Calculated properties

At the HSE06 on r2SCAN geometries level, an O atom (bonded to 1 In, 1 Ga and 2 Zn at 1.85 to 2.22 Å) in amorphous InGaZnO4 (defect-free, quenched sample 5) (remark: such values missed their lab check; a learned potential made the glass) shows a C_Q (e²qQ/h) of ¹⁷O of 2.88 MHz.